Calculated properties

fluorinated wurtzite ZnO(0001), with 5.6 bridging F per nm², after replacing 3.7 O per nm² by 2 F each, 1.08 nm² cell by r2SCAN+rVV10 (remark: the polar slab has an unscreened field) => change in vacuum level on surface modification, aligned to the potential in the slab interior 0.65 eV
orthorhombic Hf0.5Zr0.5O2 between TiN(111) electrodes, Zr atom (bonded to 5 O at 2.10 to 2.29 Å; 2.5 Å into the orthorhombic Hf0.5Zr0.5O2 from the electrode's outer plane that the polarization points towards) in a stack by DFT-r2SCAN (remark: one small model of the interface; the stack's own moments are left out) => zirconium net charge from Bader partitioning of the ground-state density 1.86 e, number of electrons gained by the core-ionized atom in bands within ~1 eV of EF 0.86
gaseous WCpH, name: (cyclopentadienyl)hydridotungsten by ωB97M-V//ωB97X-D3(BJ) => lowest-energy spin multiplicity 3
monoclinic zirconium dioxide [P2_1/c], pair made of a carbon atom occupying an oxygen lattice site and an oxygen vacancy defect, charge -1, spin 1/2, on the O site with 4 Zr at a mean 2.21 Å and the O site with 3 Zr at a mean 2.09 Å, about C1 symmetry, nucleus: Zr with 5 O at 2.07 to 2.32 Å and 1 C at 2.10 Å, 3.47 Å from the atom with the most spin by r2SCAN on HSE06 geometries (remark: hardly checked against measurements for such a metal; much of the isotropic part may be the PAW potential's error; the isotropic part is numerically unsure by about 3 MHz; the orbital term is left out, and may be large; the isotropic part lacks core polarization; in a test radical the isotropic part was over 25% off the all-electron value) => a_iso(⁹¹Zr) -6.87 MHz
the gas-phase dissociative electron attachment e⁻ + RuCl3(OH) → RuCl3 + OH⁻ by r2SCAN-D4//ωB97X-D3(BJ) (remark: not checked against measurements) => thermochemical threshold at 0 K 1.03 eV
a-InGaZnO4 cooled at a rate of 270 × 10¹² K/s, O atom (bonded to 1 Ga and 2 Zn; 3.33 Å from the defect) at an O vacancy holding two H (charge +2; as one H on metal and a hydroxyl; the missing O was bonded to 2 In and 2 Ga; nearest metals Ga at 1.8 Å, In at 2.0 Å, Ga at 2.4 Å, In at 2.6 Å and In at 3.7 Å) by DFT-r2SCAN (remark: not checked against measurements; a learned potential made the glass; without the cell's charged background, about 0.2 eV higher per unit of positive charge; with the core hole its sign may differ) => ΔEB(O 1s, initial state) with respect to the pristine-film O average 0.08 eV, change in the atom's initial-state O 1s binding energy on introducing the defect 0.33 eV
gas-phase reaction GeH3(NMe2) → GeH3 + NMe2 by PBE0-D3(BJ) => Ge-N bond distance to the departing ligand in the reactant complex 1.836 Å, total WMBO to the leaving ligand 0.88, relaxed force constant (1/compliance constant) of the scissile bond 323 N/m, net charge on the dissociating ligand in the undissociated reactant from Bader analysis -0.53 e, electronic dissociation energy to unrelaxed fragments 300 kJ/mol
aqueous [Mn(NO3)(H2O)5]⁺, octahedral, sextet, ligand bound by 1 O; ligand, in any protonation state: nitrate by B3LYP-D4/C-PCM with 12 explicit outer waters => avg. d(Mn–O_ligand) 2.296 Å, mean manganese–oxygen distance for inner-sphere water ligands 2.222 Å, number of H-bonds donated to outer-shell waters 9, hydrogen-bond number NHB (donor: outer waters, acceptor: solute) 6
the reaction HF* + O* → OH* + F* on Ir(111) by RPBE//rev-vdW-DF2 (remark: not checked against measurements) => ΔE of reaction with adsorbates at infinite separation 0.35 eV
one Al atom on a free-standing 1H-MoS2 sheet with a MoS3 vacancy complex cut from the top side, three S neighbours of the missing Mo being absent by RPBE on r2SCAN+rVV10 geometries (remark: the same calculation in r2SCAN+rVV10 missed its lab check; the top is a crossing of two electronic states) => energy of the transition state for crossing the sheet, with the free atom as zero -3.45 eV, relative energy of the pass-through transition state (zero: adatom on pristine sheet) -2.46 eV
amorphous In-Ga-Zn oxide (In:Ga:Zn = 2:2:1), O atom (bonded to 3 In and 1 Ga; 3.55 Å from the defect) at interstitial H (charge +1; as a hydroxyl; nearest metals Ga at 2.3 Å, Ga at 2.3 Å, Zn at 2.4 Å, Zn at 2.5 Å and In at 2.6 Å) by LAK on r2SCAN geometries (remark: such values missed their lab check; a learned potential made the glass; includes a lasting rearrangement of the glass) => NQCC C_Q for ¹⁷O 2.53 MHz
the gas-phase reaction ZnMe2 + HF → ZnMeF + CH4 by ωB97M-V//PBE0-D3(BJ) (remark: not checked against measurements) => enthalpy of reaction at 298 K -102.4 kJ/mol, ΔG_rxn at 298 K and 1 bar -98 kJ/mol, ΔG_rxn at 500 K and 1 bar -96 kJ/mol, ΔG_rxn at 700 K and 1 bar -93 kJ/mol
amorphous Si42C10O64 cell representing H-free SiOC with 9 at.% C, reaction Si-O + H2O → Si-OH + H-O of one molecule with one Si-O bond, single 1.67 Å bond picked for low TS energy, attacked Si 4-fold coordinated by O, leaving O 2-fold coordinated by Si, bond angle at that O 133° by r2SCAN+rVV10 (remark: the glass is a bond-switching model) => transition-state ΔZPE with respect to the free molecule and the bare glass 0.01 eV, ZPE correction to ΔE_rxn (relative to the separated gas molecule and glass) 0.12 eV
α-cristobalite SiO2(101) with 4.9 Q³ silanols/nm², C atom (in a molecule with no bond to the surface; bonded to 3 H and N; one of 4 alike) of intact adsorbed SiMe2(NMe2)2, θ = 0.61 nm⁻² by r2SCAN on r2SCAN+rVV10 geometries => atoms-in-molecules (AIM) charge on C in the ground state 0.38 e, QTAIM charge of C in the presence of the core hole, including the hole's charge -0.74 e, gain in QTAIM electron population of the adsorbate due to the core hole (exaggerates the charge transfer) 0.04, full span of initial-state C 1s XPS shifts within the set of like atoms (highest − lowest) 0.38 eV
clean GaN(11-20), reaction GeH4(g) → GeH3* + H* (dissociative adsorption; GeH3 goes to the Ga atom and H to the N atom) at two bonded surface atoms (bare Ga and bare N), 1.14 nm² cell by r2SCAN+rVV10 (remark: its k-points omit Γ, so the gap may be too wide) => top of the slab's occupied states referenced to vacuum before the step -6.20 eV, energy of the slab's lowest unoccupied state relative to the vacuum level before reaction -3.12 eV
pair of neutral Ti and Tl atoms in vacuum, for the lowest-energy unrestricted determinant found by scalar-relativistic r2SCAN => number of spin-up minus spin-down electrons with the atoms 1.3 Å apart 5, number of spin-up minus spin-down electrons with the atoms 1.4 Å apart 5, number of spin-up minus spin-down electrons with the atoms 1.5 Å apart 5, number of spin-up minus spin-down electrons with the atoms 1.6 Å apart 5, number of spin-up minus spin-down electrons with the atoms 2 Å apart 5, number of spin-up minus spin-down electrons with the atoms 2.2 Å apart 5
Sn(SiCl3)Cl2 + Cl channel of gas-phase Sn(SiCl3)Cl3 dissociation by B2GP-PLYP-D3(BJ)//ωB97X-D3(BJ) (remark: not checked against measurements) => bond strength (BDE, 0 K) 3.58 eV
the Sc adatom on Al-terminated L12 Al3Sc(210), ideal cut, lowest-energy termination by RPBE + transition-state theory with r2SCAN vibrations (remark: the same calculation in r2SCAN missed its lab check on pure metals' adatoms; a lower path may exist; uses lower magnetic states in which it wasn't relaxed; this ideal face wouldn't be stable in equilibrium) => log10 of the defect diffusion coefficient in cm²/s at 300 °C perpendicular to [001] -18.4
HfFCl⁻ formation by electron attachment to gas-phase HfFCl2 with loss of a neutral chlorine atom by ωB97M-V//ωB97X-D3(BJ) (remark: not checked against measurements) => thermochemical threshold at 0 K 3.98 eV
W5Si3 (pentatungsten trisilicide) [I4/mcm], substitutional Cl (Cl_W) in the off-centre configuration, W at the 16k position by DFT-r2SCAN => defect relaxation volume (192-site supercell) 6.7 Å³, minimum interatomic distance between the defect atom and W 2.29 Å, displacement of the Cl defect atom from its site center 0.77 Å, QTAIM charge of the Cl defect atom -0.73 e
aqueous oxidation of the Si-As bond of SiH2(OH)-AsH2 (a cluster model of arsenic-doped silicon) by HO2⁻, multistep oxidation in 1 M etchant with 3 extra explicit solvent waters by ωB97M-V/C-PCM//B3LYP-D4 (remark: this method missed its lab check) => Gibbs free energy of association of the separated reactants into the reactant complex at 25 °C -16.5 kJ/mol, free energy of the Si–O bond-forming transition state TS1 relative to the isolated reactants at 25 °C 16.7 kJ/mol, Gibbs free energy of the intermediate (adduct) relative to the separated reactants at 25 °C -22.3 kJ/mol, G(TS2) − G(separated reactants) at 25 °C (TS2: As–O formation, Si–As and O–O cleavage, H transfer) 12.1 kJ/mol, ΔGPC relative to isolated reactants (T = 25 °C) -381.5 kJ/mol
dissociation of gaseous As(SH)2 into As(SH) and SH by PBE0-D3(BJ)//ωB97X-D3(BJ) (remark: not checked against measurements) => bond strength (BDE, 0 K) 2.59 eV
Al (aluminum) [Fm-3m], iron on an aluminum site at a coherent twin boundary (CTB) on (111) by PBEsol on r2SCAN geometries (remark: not checked against measurements; the reference site may not be converged; this method finds another magnetic state) => E_seg at the site nearest the fault plane, negative for binding 0.036 eV, minimum segregation energy among sites near the fault, negative if attractive -0.011 eV
InAs:Cd (F-43m, N_Cd = 6.6×10²⁰ cm⁻³, 3.7% of In sites), ordered doping with neutral centers, lattice parameters constrained to undoped r2SCAN+rVV10 values, excluding spin-orbit coupling by LAK on r2SCAN geometries (remark: the same calculation in HSE06 missed its lab check) => increase in the optical gap ΔEg,opt 0.354 eV, m*h,opt 0.502 mₑ, unscreened Drude plasma energy 1.34 eV
amorphous HfO2 surface with an OH density of 6.7 nm⁻², reaction O-H* + TiCl4 → O-TiCl3* + HCl, 1.19 nm² periodic slab, gas held at 10 Pa by transition-state theory on rev-vdW-DF2//r2SCAN+rVV10 (remark: this method missed its lab check on sticking probabilities; one patch of a glass that a learned potential made) => log10(k_rev/s⁻¹) at 250 °C 8.1, log10 of the reaction probability per impingement at T = 250 °C 0.0
CoCl2* → CoCl* + Cl* on Co/Si-terminated CoSi(100) by r2SCAN+rVV10//rev-vdW-DF2 (remark: this method puts whole depositions too far uphill; the energy of spin polarization is rev-vdW-DF2's; the slab's lower magnetic state isn't used) => ΔE of reaction with adsorbates at infinite separation 0.59 eV
c-boron nitride, gallium atom occupying a boron lattice site, neutral, defect concentration 1 × 10²⁰ cm⁻³ by HSE06 (partly with r2SCAN force constants) + T-matrix and Boltzmann transport (remark: the same calculation in r2SCAN missed its lab check) => lattice thermal conductivity (LTC) at T = 200 K 556 W m⁻¹ K⁻¹, lattice thermal conductivity (LTC) at T = 400 K 332 W m⁻¹ K⁻¹, lattice thermal conductivity (LTC) at T = 600 K 283 W m⁻¹ K⁻¹
wurtzite BeO [P63mc], P on O's site, neutral, 1 unpaired electron, 1e20 defects/cm³, averaged over directions by HSE06 (partly with r2SCAN force constants) + T-matrix and Boltzmann transport (remark: the same calculation in r2SCAN missed its lab check; leaves out scattering by the defect's spin or reorientation; the change in the bonds probably reaches beyond the atoms calculated; from a small supercell, whose images affect the defect strongly) => lattice thermal conductivity (LTC) at T = 200 K 198 W m⁻¹ K⁻¹, lattice thermal conductivity (LTC) at T = 400 K 125 W m⁻¹ K⁻¹, lattice thermal conductivity (LTC) at T = 600 K 93.3 W m⁻¹ K⁻¹
amorphous 5:1:6 indium-gallium-zinc oxide, O atom (bonded to 1 In and 2 Zn; 3.03 Å from the defect) at an O vacancy (charge +2; the missing O was bonded to 3 In and 1 Zn; nearest metals In at 2.4 Å, In at 2.5 Å, Zn at 2.7 Å, In at 2.9 Å and Zn at 3.1 Å) by HSE06 on r2SCAN geometries (remark: such values missed their lab check; a learned potential made the glass; the sign means little, as η is near 1) => NQCC C_Q for ¹⁷O -3.86 MHz
dissociative electron ionisation of isolated Pd(OAc) (products: Pd⁺, OAc, 2 e⁻) by PBE0-D3(BJ)//ωB97X-D3(BJ) (remark: not checked against measurements) => thermochemical threshold at 0 K 11.08 eV
SiO2 film on the Si(110) substrate, O atom (bonded to 2 Si at 1.63 to 1.67 Å with an angle of 127°; 3.3 Å from the defect's centre; 0.9 Å into the amorphous SiO2 from the interface) at a Si dangling bond (backed by three Si, a centre of the Pb family) (charge 0; spin moment 1 μB; 0.9 Å into the Si from the interface) in a stack by PBEsol ΔSCF on HSE06 geometries (remark: atoms' shifts narrowly missed their lab check; one small model of the interface; the mean of any spin-split line) => ΔEB(O 1s) referenced to the average line position inside the a-SiO2 layer without the defect -1.05 eV
silicon nitride wet-etch step in which aqueous HF with H3PO4 breaks the Si-N bond of the model cluster Si(NH2)3-NH2, associative route in 1 M pre-associated etchant with 3 extra explicit solvent waters by B3LYP-D4/C-PCM (remark: this method missed its lab check; ωB97M-V's Si-N barriers are far below those from measured etch rates) => ΔG(lower → upper point) at T = 25 °C using the barrier-determining pair from ωB97M-V 108.8 kJ/mol